[r²SCAN ΔSCF on r²SCAN+rVV10 geometries] pristine RuAl(110), F atom (bonded to C; one of 2 alike) of intact adsorbed CF2, surface coverage 1.00 nm⁻² (remark: its lab check passed, but had no case like this; at best metastable, as a reacted form is lower): F 1s core-electron binding energy (CEBE) from E_F on a scale anchored to one measured line = 685.26 eV